Simulation summary

Ca2Au2PSb (No. 156), neutral vacancy on the calcium sublattice (V_Ca) (site 1 of 2), calculated in a cell of 24 atoms by DFT-r2SCAN -> mean outward shift of the defect site's first shell of neighbours 0.042 Å, largest shift of a host atom 0.761 Å
HfMnIr2 (No. 225), ruthenium substitutional on iridium (Ru_Ir), 1 out of 16 by DFT-r2SCAN -> lattice constant a 6.327 Å, mean distance from the doped site to its 8 nearest neighbours 2.725 Å, change in volume per atom -0.249 %
Cd3Zn2S5 (Imm2), neutral Cd vacancy (site 1 of 2), 30-atom cell, from the pure elements by optB88-vdW (remark: doubtful: it includes the strain energy of another functional's geometry) -> formation energy 3.66 eV
Hf3IrAu2Al3 (No. 157), neutral vacancy on the gold sublattice (V_Au), calculated in a cell of 27 atoms by DFT-r2SCAN -> density of states within about 0.4 eV of the Fermi level 0.494 states/eV per atom
SnSi2As4 (No. 111) by DFT-PBEsol -> density of states within about 0.4 eV of the Fermi level 0.161 states/eV per atom
zinc oxide (No. 87) by DFT-r2SCAN -> calculated band gap 1.50 eV; vs experiment: ZnO (adamantine, P63mc): band gap 3.3 eV (300 K)
Sc4PtZn2Ga (No. 166), titanium substitutional on scandium (Ti_Sc) (8-fold site), 1 out of 16 by DFT-r2SCAN -> density of states within about 0.4 eV of the Fermi level 0.520 states/eV per atom
L21 TiCu2Al, manganese substitutional on titanium (Mn_Ti), 1 out of 8 by PBEsol+DMFT -> largest lasting moment of a d shell in the paramagnet 3.571 μB, largest instantaneous moment of a d shell 3.700 μB